{"formula": "Li3Lu2ScS6", "sg": "P-31m", "xc": "DFT-HSE06", "calculated direct band gap [eV]": 3.535}